Compound & Symmetry & Case & Method & Remark & Net spin moment of the cell [μB] \\
\hline
Mg$_3$NbCo$_8$ & #156 & neutral magnesium vacancy (next to 12 Co and 4 Mg), 36-site supercell & r²SCAN+rVV10 & doubtful & 37 \\